First-principles data

At the r2SCAN+rVV10 level, amorphous Si92B8 oxynitride with 7% N (remark: a learned potential made the glass) shows a volumetric mass density of 2.207 g cm⁻³, an E of 69.993 GPa, an average cation coordination number of 3.918, a mean bond distance of 1.619 Å and a formation energy of -2.758 eV atom⁻¹. At the r2SCAN+rVV10 level, a-AlSiOxNy (Al:Si = 72:28, O:N = 60:40) (remark: a learned potential made the glass) shows a density d of 3.06 g cm⁻³.